DFT results

| Formula | Space group | Theory | Atomic volume [Å³ per atom] |
|---|---|---|---|
| ZrTaS | P4/nmm | r²SCAN | 18 |
| CsSm2AgSe4 | Cmcm | r²SCAN | 30 |